Computed values

Crystal	Space group	System	Theory	Lowest direct bandgap relative to the fundamental bandgap (one-shot GW from r2SCAN) [eV]
AlF6Y	#225	start: r²SCAN	G₀W₀@r2SCAN	0.00
Pd3Rb2Se4	#70	start: r²SCAN	G₀W₀@r2SCAN	0.10
LaMoN3	#33	start: r²SCAN	G₀W₀@r2SCAN	0.00
N3TaZr	#161	start: r²SCAN	G₀W₀@r2SCAN	0.00
AcBaMgO6Ta	#82	start: r²SCAN	G₀W₀@r2SCAN	0.00
anti-Ruddlesden–Popper As2Ba4O	-	-	G₀W₀@r2SCAN	0.00